| formula | symmetry | system | theory | remark | cleavage energy Ecl [J/m2] |
|---|---|---|---|---|---|
| WMoS3Se | P2/m | sheet, 2 layers | rVV10 | - | 0.5 |
| InSSbTe2 | #6 | sheet, 1 monolayer | HSE06+D3 | - | 0.2 |
| silver cobalt chloride AgCoCl3 | #36 | sheet, 1 monolayer | PET-OMat-S+D3(BJ) (machine-learned potential) | not the ground state | 0.2 |
| Hf2S5Te3Zr2 | #6 | sheet, 1 monolayer | r2SCAN+D3(BJ) | - | 0.3 |
| CoC4N2H4Cl2 | Cmmm | sheet, 1 layer | r2SCAN+rVV10 | doubtful | 0.3 |
| Li2PdI6 | P-31m | sheet, 1 layer | r2SCAN+D3(BJ) | - | 0.2 |
| VPtS2Se2 | C2/m | sheet, 2 layers | r2SCAN+D3(BJ) | - | 0.5 |
| Al2Mg2S2Se3 | #164 | sheet, thickness of 2 layers | PET-OMat-S+D3(BJ) (machine-learned potential) | - | 0.3 |